Computed values

crystal & space group & case & method & remark & result \\
\hline
HfTiGe(10$\bar{1}$0) slab & P$\bar{6}$2m & 18.2 Å slab & BEEF-vdW & doubtful: it includes the strain energy of another functional's geometry & surface energy 2.29 J/m^2 \\
Ta5Cu4Ge4 & P-1 & - & r2SCAN+SOC & - & D(E) averaged from about 0.4 eV below to about 0.4 eV above E$_F$ 0.274 states/eV per atom \\
TiNiCuAl & - & (110)-cut slab, about 8 Å thick, with cobalt in place of the outermost aluminum & r²SCAN & doubtful & total magnetic moment per atom 0.09 Bohr magnetons per atom \\
TlAu$_3$O$_6$ & C2/m & lead on the gold site (PbAu) (site 2 of 2), substituted fraction x = 1/9 & r2SCAN+rVV10 & - & substitution energy -1.02 eV \\
ScTa$_3$Nb$_5$ & Imm2 & - & GGA-PBEsol & - & D(E) averaged from about 0.4 eV below to about 0.4 eV above E$_F$ 1.358 states/eV per atom; enthalpy of mixing ΔH$_{mix}$ from the I4/mmm end members ScNb$_8$ and ScTa$_8$ 0.514 meV atom⁻¹ \\
Ga2V2O7 & C2/m & (010) surface, 12.8 Å film & GGA-PBEsol & - & surface energy 0.93 J/m^2 \\
LaRhAgGa$_2$ & Cmme & copper on the silver site (CuAg), substituted fraction x = 1/6 & r2SCAN+SOC & - & D(E) averaged from about 0.4 eV below to about 0.4 eV above E$_F$ 0.493 states/eV per atom \\
LaPdAuSn$_2$(100) slab & P4/nmm & 4.6 Å slab & r²SCAN & - & work function φ 4.18 eV \\